Ti2FeCoSb2 (space group R3m, rhombohedral)
functional: DFT-PBEsol
total magnetic moment per atom: 0.15 Bohr magnetons per atom